DFT results

Tetrakis(dimethylamido)titanium adsorbed on a full inhibitor layer of aniline (bound by aniline → C6H6N* + ½ H2; 1.9 per nm²) on pristine Ru(0001) (A = 1.57 nm², P = 10 Pa) was studied in transition-state theory on optB88-vdW//r2SCAN+rVV10 (remark: not checked against measurements; with estimated vibrations), where its base-10 logarithm of the equilibrium fractional coverage of the intact adsorbate at 250 °C, without reactions equals -5.1.